First-principles data

| crystal | case | method | remark | result |
|---|---|---|---|---|
| Si₃N₄ (amorphous, 4.3 NH₂ + 4.3 NH per nm²) | F atom (bonded to Si of the surface; F-surface Si 1.61 Å) of reacted XeF2 (split into Xe (with no bond to the surface) and 2 × F (on Si)), coverage 0.86 per nm² | r²SCAN ΔSCF on r²SCAN+rVV10 geometries | not checked against measurements; one small patch, and a learned potential made the glass; the surface is metastable, as it has a lower form; other products may be lower | EB(F 1s) − EB(F 1s, F bonded to Xe in XeF₂ gas) -0.97 eV; F 1s CLS in the initial-state approximation, relative to F bonded to Xe in isolated XeF₂ molecules -0.61 eV; screening contribution to the F 1s binding energy shift with respect to F bound to Xe in gaseous XeF₂ -0.36 eV |
| interstitial oxygen impurity at the Σ3 (111)[11̄0] symmetric tilt grain boundary in body-centered cubic tungsten | one O atom per 0.17 nm² of boundary, pulled along its normal at 0 K with the lateral lattice held, 30-site bicrystal 4.5 Å across at its narrowest with boundaries 14 Å apart, strain counted from the clean bicrystal's length, tension positive | r²SCAN | - | σnn(ε = 0%) -4.4 GPa; σnn(ε = 3%) 9.2 GPa; σnn(ε = 6%) 18.5 GPa; σnn(ε = 7.5%) 19.7 GPa; σnn(ε = 9%) 14.3 GPa |
| gaseous La(iPr-fmd) | name: (N,N'-diisopropylformamidinato)lanthanum | ωB97X-D3(BJ) | a ground state's spin is unsure | La–N distance (center to ligand) 2.420 Å; N–La–N angle 56 deg |
| amorphous mixed oxide of indium, gallium and zinc in the atomic proportions 4:2:3 | O atom (bonded to 2 In and 1 Ga; 2.53 Å from the defect) at an O vacancy holding one H (charge -1; as H on metal; the missing O was bonded to 1 In, 1 Ga and 1 Zn; nearest metals Zn at 1.8 Å, In at 1.8 Å, In at 2.8 Å, In at 2.9 Å and Ga at 3.1 Å) | HSE06 on r²SCAN geometries | such values missed their lab check; a learned potential made the glass; metals trap two of the electrons, and in HSE06 such forms are almost never as stable as charge +1 | ¹⁷O NMR quadrupolar coupling parameter C_Q 4.98 MHz |
| isolated slab with 6 metal-atom layers built from bulk ferroelectric Pca21 ZrO₂ in the (101) orientation | polar axis c, with 1 × (OH⁻ added on the positive face and H⁺ added on the negative face) per 37 Å² cell | r²SCAN+rVV10 | not checked against measurements; sensitive to the arrangement of H; the k-mesh can miss a band edge | ionization potential (IP) on the positive-polarization side 6.15 eV; ionization energy (IE) at the face with negative polarization charge 6.16 eV; EA (positive polar face) 2.05 eV; electron affinity of the negative polar surface 2.07 eV; calculated bandgap energy (counting any surface states) 4.1 eV |
| fluorinated hexagonal La2O3(0001), with 15.0 F per nm² | surface F atom (bonded to 3 La; 0.2 Å below the surface's top heavy atom; one of 10 alike) | r²SCAN+rVV10 | one of several forms of this termination; the surface is metastable, as it has a lower form | distance from F to its nearest bonded La neighbour 2.35 Å; maximum F–La bond length 2.99 Å |
| amorphous SiO₂ surface bearing 4.1 OH groups per nm² | reaction O-H* + Ru(acac)3 → O-Ru(acac)2* + Hacac (Ru(acac)3 = tris(acetylacetonato)ruthenium) at a full inhibitor layer of (dimethylamino)trimethylsilane (bound by SiMe3(NMe2) + H* → SiC3H9* + C2H7N; 2.8 per nm²), 1.45 nm² cell, gas at 10 Pa | transition-state theory on r²SCAN+rVV10 | not checked against measurements; crowded by its periodic images; from a constrained structure, not a true saddle; one patch of a glass that a learned potential made; the final products' energy is unknown; the slab has a lower form; with estimated vibrations | lg(r_net / s⁻¹) per site, competing pathways excluded, T = 150 °C -39.8; lg(r_net / s⁻¹) per site, competing pathways excluded, T = 250 °C -33.2; lg(r_net / s⁻¹) per site, competing pathways excluded, T = 350 °C -28.6 |
| gas-phase reaction ScF3 + H2O → ScF2(OH) + HF | - | CCSD(T)//PBE0-D3(BJ) | not checked against measurements | ΔH(298 K) of reaction 44.7 kJ/mol |
| a-InGaZnO₄ at a low density of 5.53 g/cm³ | O atom (bonded to 2 In and 1 Zn; to 3 In and 1 Zn without the defect; 3.60 Å from the defect) at interstitial H (charge -1; as a hydroxyl; nearest metals Zn at 2.3 Å, In at 2.6 Å, Zn at 2.9 Å, In at 2.9 Å and Ga at 2.9 Å) | r²SCAN | not checked against measurements; a learned potential made the glass; metals trap two of the electrons, and in HSE06 such forms are almost never as stable as charge +1; without the cell's charged background, about 0.2 eV higher per unit of positive charge; with the core hole its sign may differ | O 1s XPS binding energy shift (initial-state approximation) referenced to the mean of all O sites in the defect-free film -0.26 eV; initial-state chemical shift of the O 1s XPS binding energy from the same atom's defect-free value -0.51 eV |
| intact O₂ molecule in the interstitial space of amorphous In–Ga–Zn oxide (In/Ga/Zn = 1/3/6) | at a site beside a void where it rests at charge 0 as a triplet O2 molecule, with O bonded to no metal, and O bonded to no metal, Fermi level at the conduction band minimum, against O2 gas | HSE | a learned potential made the glass; not checked against measurements, and a related check on crystals missed; without dispersion; one site in one model; includes a lasting rearrangement of the glass | ΔEf (charge -1) 0.12 eV; ΔEf (charge -2) -0.61 eV |
| a free-standing (010) film of 10 cation layers cut from β (C2/m) Ga2O3 | indexed on a 12.2 × 3.0 × 5.8 Å cell, at -2% biaxial strain, bare | PBEsol on r²SCAN+rVV10 geometries | not checked against measurements | surface energy (mean of both faces, relative to the equally strained crystal) 1.6 J/m²; energy relative to the bulk β (C2/m) phase without strain 347.3 meV per cation; energy of the equally strained crystal that it was cut from relative to the bulk β (C2/m) phase without strain 25.8 meV per cation; absolute vacuum-level difference between the two surfaces 0.00 eV |
| the aqueous cleavage of the Ge-H bond of Ge(OH)3-H by F⁻ | 3 further explicit waters, etchant at 1 mol/L, associative path | ωB97M-V/SMD//B3LYP-D4 | this method missed its lab check | electronic energy of the reactant complex relative to the isolated reactants -59.0 kJ/mol; ΔE_elec of TS1 (Ge-F formation) vs. separated reactants -41.1 kJ/mol; ΔE_elec of the first intermediate (adduct) vs. separated reactants -49.8 kJ/mol; electronic energy of TS2 (Ge-H bond cleavage) relative to the separated reactants 87.7 kJ/mol; ΔE_elec of INT2 (bond broken, new group on the center) vs. separated reactants 77.9 kJ/mol; E_rel of TS3 (2 H transfers, electronic energy, zero at isolated reactants) 95.4 kJ/mol |
| amorphous indium-gallium oxide (2:1 In:Ga) | In atom (bonded to 6 O at 2.13 to 2.55 Å), defect-free, quenched sample 1 | r²SCAN with semicore states | such values missed their lab check, which had only other elements; a learned potential made the glass | ¹¹⁵In NMR quadrupolar coupling parameter C_Q 200 MHz |
| unpassivated silicon (100) in the p(2×2) tilted-dimer structure | C atom (in C4H10Al; bonded to 2 H, C and Al; one of 2 alike) of reacted AlEt3 (split into C4H10Al (on Si) and C2H5 (on Si)), coverage 0.85 per nm² | r²SCAN on r²SCAN+rVV10 geometries | other products may be lower | C Bader charge (ground state) -0.63 e; Bader charge on C in the core-hole state, including the charge of the hole -1.32 e; adsorbate Bader electron gain in the core-hole state (overstates charge transfer) 0.26; initial-state C 1s CLS range over like atoms (max − min) 0.08 eV |
| loss of one H atom from adsorbed CCHCHCHCCHO to the Mo(111) surface, leaving CCCHCHCCHO* and H* | - | r²SCAN+rVV10//rev-vdW-DF2 | not checked against measurements | reaction energy relative to isolated adsorbed species, without coadsorbate interactions -0.74 eV |
| antimony-doped ZrO₂ in the polar Pca2_1 phase, Sb on 18.8% of cation sites with compensating V_O on 4.69% of O sites | stress-free, one quasi-random Zr26Sb6O61 cell | HSE06 on r²SCAN+rVV10 geometries | not checked against measurements | calculated bandgap energy (counting any defect levels) 3.4 eV |
| bare m-HfO₂(1̄11) surface | one impact of a neutral 25 eV H atom, incident along the normal, on a line that passes 0.80 Å from O 1.2 Å below the top and 1.59 Å from Hf 1.2 Å below the top, slab at 0 K, depths below the host's highest atom, negative above it | r²SCAN molecular dynamics | one trajectory, not a mean | projectile's kinetic energy 5.7 fs into the simulation 22.50 eV; projectile's kinetic energy 6.7 fs into the simulation 23.97 eV; projectile's kinetic energy 13.3 fs into the simulation 23.59 eV; projectile's kinetic energy 16 fs into the simulation 15.75 eV; projectile's kinetic energy 19.3 fs into the simulation 23.07 eV; projectile's kinetic energy 25 fs into the simulation 21.81 eV |
| dissociation of WHF₅ into WHF₄ and F in the gas phase | - | r²SCAN-D4//ωB97X-D3(BJ) | not checked against measurements | bond dissociation energy (BDE) at 0 K 4.69 eV |
| Cl-atom loss on electron ionization of gaseous LaHCl₂ (products: LaHCl⁺ + Cl + 2 e⁻) | - | ωB97M-V//ωB97X-D3(BJ) | not checked against measurements | reaction threshold energy from thermochemistry at 0 K 11.12 eV |
| first intermediate in the aqueous cleavage of the Sn-O bond of Sn(CH3)(OH)2-OSn(OH)2CH3 (a cluster model of a tin-oxo resist) by two HF | 3 further explicit waters, etchant at 1 mol/L, its parts already together, a path on which the metal first binds the new group; at this point: with the bond whole and a new group other than water on the metal | ωB97M-V/SMD//B3LYP-D4 | - | Sn-O Wiberg bond order (bond to the leaving group) 0.48; charge of the central Sn in Knizia's intrinsic atomic orbital scheme 1.89 e; partial charge on the leaving oxygen from intrinsic atomic orbital analysis -0.87 e; new-bond Sn–F Wiberg index 0.39 |
| diamond (carbon) | W_C center, in its lowest form at each charge | r²SCAN | - | (+1/0) level relative to the valence band maximum 0.72 eV; pressure coefficient of the (+1/0) transition level relative to the valence band maximum 1 meV/GPa; pressure coefficient of the (+1/0) transition level relative to the conduction band, as depth below the CBM 4 meV/GPa |
| gaseous NbFCl⁺ | triplet, cation of: chlorofluoroniobium | ωB97X-D3(BJ) | - | E_ZPE 0.083 eV |
| added Mo atom in a-Si₄O₅N₂ | charge 0, mean over cells | r²SCAN | a learned potential made the glass | Bader charge on the molybdenum (Mo) atom at the migration transition state 0.90 e; total spin magnetic moment at the top of the migration barrier 4 μB; nearest-neighbour distance of Mo at the migration saddle point 2.21 Å; elastic strain energy of the glass network at the migration transition state 3.28 eV |
| diffusion of the interstitial O along the Σ3 (112)[1-10] symmetric tilt grain boundary in L12 Al3Sc | - | GGA-PBEsol | not checked against measurements | energy change on moving the defect from bulk Al₃Sc to the boundary (negative if energetically favourable) -1.12 eV |